At the PET-OMat-S (machine-learned potential) level, C15 NbCr2 (Fd-3m) shows a lowest zone-center optical phonon frequency (negative if imaginary) of 189.4 cm^-1. According to GGA-PBEsol, ZnAl2SnN4 (I-4) has a lowest zone-center optical phonon frequency (negative if imaginary) of 166.9 cm^-1, an average lattice thermal conductivity at 300 K of 50.06 W m-1 K-1, a phonon thermal conductivity perpendicular to the c-axis at 300 K of 49.99 W m-1 K-1 and a lattice thermal conductivity (κxx + κyy + κzz)/3 at 300 K with one isotope per element of 53.92 W m-1 K-1.